DFT results

C14 TiZn2 [P63/mmc], Ga substituting for Zn (12-fold site), 1 in 24 / BLYP / DOS near E_F (about ±0.4 eV) 0.743 states/eV per atom / degree of spin polarisation around E_F -14.79 % / largest atomic spin magnetic moment 1.004 μB
calcium gold germanide (CaAu5Ge2) [Immm, No. 71] / DFT (r2SCAN) / formation energy from the elements -0.27 eV atom⁻¹
MgScHf intermetallic [P4/nmm, No. 129] / DFT (r2SCAN) / formation energy from the elements -0.02 eV atom⁻¹
calcium zinc germanide (CaZnGe) [P63/mmc, No. 194], (11-20) facet, 6.4 Å film / hybrid DFT (HSE06) (remark: doubtful: it includes the strain energy of another functional's geometry) / specific surface energy 1.14 J m-2
Nb2TiVO8 [Imm2] / hybrid DFT (HSE06) / theoretical VBM–CBM gap 0.00 eV
NaLiTe [P-62m], Bi substituting for Te (next to 6 Li and 3 Na), 5.56% Bi / DD-RSH-CAM (remark: doubtful: the k-mesh, or the interpolation on it, may be too coarse) / theoretical largest energy gap near the Fermi level 2.005 eV
Ba5TaN4F2 [Amm2, No. 38] / DFT (r2SCAN) / lattice parameter a 7.936 Å / b 10.39 Å / unit-cell edge length c 6.356 Å
vanadium silicide (V5Si) [Cmmm, No. 65] / DFT (PBEsol) / DOS near E_F (about ±0.4 eV) 1.048 states/eV per atom
rubidium thulium oxide (RbTmO2) [R-3m, No. 166], (11-20) facet, 3.4 Å film / mBEEF / ionization potential 3.72 eV
Nb14WZn [P4/mmm], neutral Nb vacancy (site 3 of 5), 32-atom cell, from the pure elements / optB88-vdW (remark: doubtful: it includes the strain energy of another functional's geometry) / formation energy 2.07 eV
Ta3Pd [Cmmm], (100) surface, 6.9 Å film / r2SCAN+SOC / DOS near E_F (about ±0.2 eV) 1.094 states/eV per atom
SrO2 (strontium peroxide) [Cmcm, No. 63], Sr-site Ba, 25% Ba / evGW@r2SCAN / theoretical largest energy gap near the Fermi level 6.029 eV / theoretical E_LUMO − E_HOMO 6.029 eV
ScZrIrAg intermetallic [F-43m, No. 216] / DFT (r2SCAN) / DOS near E_F (about ±0.2 eV) 0.762 states/eV per atom / ⟨v_F⟩ 3.501 10⁵ m/s
(11-20)-oriented CaTlSbCl6 surface [P312, No. 149], 3.5 Å film / HSEsol / theoretical smallest direct gap 3.256 eV
hafnium tantalum niobium carbide (Hf4TaNb2C7) [Cm, No. 8] / PET-MAD-S 1.6 (machine-learned potential) / VRH shear modulus G 172.2 GPa / E_Hill 418.4 GPa / ω_max(Γ) of the simulation cell 671.1 1/cm / energy relative to the composition-weighted average of Hf4Nb3C7 and Hf4Ta3C7 in their C2/m forms -2.352 meV atom⁻¹ / Hill-averaged Poisson ratio 0.215 / polycrystalline longitudinal sound velocity 6.375 km/s
Mg2Pd2Ga3, (001) film, about 12 Å thick (on the ordered crystal's own axes) / HSE12s / DOS near E_F (about ±0.2 eV) 0.307 states/eV per atom
BaCu2Sb2 [P4/nmm], (100) surface, 9.3 Å film / DFT (r2SCAN) / specific surface energy 0.64 J m-2
Rb2Se2O7 [C2/c, No. 15], O-site N (site 1 of 4), 1 in 28 / hybrid DFT (HSE06) / theoretical largest energy gap near the Fermi level 2.937 eV / theoretical E_LUMO − E_HOMO 2.937 eV / net spin magnetisation per cell 1 μB / largest atomic spin magnetic moment 0.705 μB
Hf2FeIn [P4/mmm], (110) surface, 4.3 Å film / HISS / DOS near E_F (about ±0.2 eV) 0.598 states/eV per atom
Gd2CuO4 (gadolinium cuprate) [I4/mmm, No. 139], (1 0 0) facet, 5.8 Å film / MACE-MPA-0 (machine-learned potential) / specific surface energy 1.17 J m-2
CaYIr4 [F-43m], Sr substituting for Y, 1 in 4 / r2SCAN+SOC / ΔE_sub 1.65 eV
Sc2AsO [R-3m, No. 166], O-site Cl, 25% Cl / DFT (LDA) / DOS near E_F (about ±0.4 eV) 0.418 states/eV per atom
TiNbCAs [P-3m1], neutral Nb-on-As antisite, 32-atom cell, from the pure elements / PET-OMAD-S (machine-learned potential) / formation energy 3.46 eV
ScGe (scandium monogermanide) [Pnma, No. 62], neutral interstitial Ge, 32-atom cell, Sc-rich / DFT (r2SCAN) / formation energy 5.17 eV